Computed values

Crystal & Symmetry & System & Method & Remark & Result & lab value \\
\hline
CuGa$_4$Ni$_2$ & I4/mmm & - & r2SCAN meta-GGA & - & e-ph resistivity at 300 K (I ∥ ab) 12.05 μΩ cm; phonon-limited electrical resistivity ρ$_c$ at 300 K 13.53 μΩ cm; EPC constant λ 0.476; 300 K electron mean free path 7.914 nm & - \\
Sc2RuIr & P4/mmm & - & HSE06 hybrid DFT & - & arithmetic mean of the Voigt and Reuss shear moduli 85.39 GPa; E$_{Hill}$ 219.3 GPa; elastic stiffness c11 302.9 GPa; elastic stiffness c12 102.9 GPa; elastic stiffness c13 100.4 GPa; elastic stiffness c33 310.9 GPa & - \\
Heusler Co$_2$GaMn & Fm-3m & (111) in-plane biaxial strain of +2% & PBEsol+DMFT & - & maximum long-time d-shell magnetic moment in the paramagnetic phase 3.363 μB; largest instantaneous d-shell magnetic moment 3.561 μB & - \\
PSr$_2$ & R-3m & - & r2SCAN+rVV10 & - & electronic DOS in a window of about ±0.4 eV centered on the Fermi energy 0.465 states/eV per atom & - \\
Cl$_6$HfHg & R-3 & ε = +4.5% along [0001], all other strain components zero & r2SCAN+D3(BJ)-ATM & - & lowest zone-centre optic mode frequency (negative when imaginary) 44.59 1/cm; direction-averaged optical dielectric constant 4.065; n$_∞$ (orientational average) 2.016; n$_e$ − n$_o$ 0.084 & - \\
Ag$_5$Se & P-62m & - & WC & - & electronic DOS in a window of about ±0.2 eV centered on the Fermi energy 0.167 states/eV per atom & - \\
isokite (CaFMgO$_4$P) & - & +3.38% shear, axes [100] and [010] & DFT (PBEsol) & - & lowest zone-centre optic mode frequency (negative when imaginary) 72.53 1/cm; direction-averaged optical dielectric constant 2.786; n$_∞$ (orientational average) 1.669 & unstrained CaFMgO4P (isokite, C2/c): refractive index 1.594 (at 589 nm, monoclinic) \\
dehydroxylated pyrophyllite (Al$_2$O$_{11}$Si$_4$) & P-1 & - & GW (G₀W₀@r2SCAN) & - & computed energy band gap 7.44 eV & - \\
C$_4$Ge$_2$Si$_5$Zr & P3m1 & - & r2SCAN meta-GGA & without LO-TO splitting & maximum zone-center phonon frequency (no LO-TO splitting) 872 1/cm & - \\
argon & P6$_3$/mmc & at a pressure of 3 GPa & HSE06+BSE & - & binding energy E$_b$ of the lowest-energy direct exciton 1.599 eV; excitation energy of the lowest-lying bright excitonic state 9.144 eV; n(589 nm) with excitonic effects 1.503 & Ar (fcc, Fm-3m) at ambient pressure: exciton binding energy 2.36 eV (Wannier series Rydberg from n>1 states; n=1 exciton deviates, exciton series spectra); Ar (solid, Fm-3m) at ambient pressure: refractive index 1.29 (20 K) \\
Br$_3$ClCsMgRb & Imm2 & - & DFT (PBEsol) & doubtful & harmonic mean of the directional hole effective masses 2.071 m0 & - \\
Nb$_3$Ta$_4$ & P6/mmm & - & DFT (PBEsol) & without LO-TO splitting & maximum zone-center phonon frequency (no LO-TO splitting) 325 1/cm & - \\
AuInSn$_2$ & P4/mmm & - & HSE06 hybrid DFT & - & computed energy band gap 0.00 eV & - \\
Al$_2$O$_{11}$Sn$_4$ & P-1 & - & r2SCAN+D3(BJ) & - & bulk modulus K 157 GPa & - \\
Cl$_3$IPbTl$_2$ & Cm & - & AM05 & - & cell volume per atom 39.3 Å3/atom & - \\
Ti2NbGeSi5 & C2 & - & r2SCAN meta-GGA & - & EPC constant λ 0.265; 300 K electron mean free path 13.80 nm & - \\